Calculated properties

Within transition-state theory on optB88-vdW//r2SCAN+rVV10, dimethylbis(methylcyclopentadienyl)hafnium adsorbed on a full inhibitor layer of aniline (bound by aniline → C6H6N* + ½ H2; 2.0 per nm²), less one molecule per cell, on bare W(110) surface (surface cell area 1.48 nm², p = 10 Pa) (remark: not checked against measurements; with estimated vibrations) is found to have a log10 of the equilibrium fractional coverage by the intact molecule at 250 °C, ignoring reactions of -6.4.
the FeBr + Br channel of gas-phase FeBr2 dissociation was studied in B2GP-PLYP-D3(BJ)//ωB97X-D3(BJ) (remark: not checked against measurements; a ground state's spin is unsure), where its bond dissociation energy (BDE) at 0 K equals 4.02 eV.